Simulation summary

Within r2SCAN meta-GGA, an O atom (bonded to 2 Ga and 1 Zn; 2.79 Å from the defect) at interstitial H (charge +1; as a hydroxyl; nearest metals Ga at 2.3 Å, Zn at 2.4 Å, Ga at 2.5 Å, Ga at 2.5 Å and Zn at 2.6 Å) in amorphous Ga-Zn oxide (Ga:Zn = 2:1) (remark: not checked against measurements; a learned potential made the glass; without the cell's charged background, about 0.2 eV higher per unit of positive charge; with the core hole its sign may differ) is found to have an initial-state O 1s binding-energy shift (relative to its element's mean in the defect-free film) of 0.02 eV and an initial-state O 1s binding-energy shift (relative to the same atom without the defect) of 0.23 eV.